When the neutral point defect Te(Zn) (next to 4 Te) in ordered ZnSe₀.₅Te₀.₅ in Pmm2 (24-atom cell, from the pure elements) is calculated with DFT-r2SCAN, the E_f is 3.39 eV.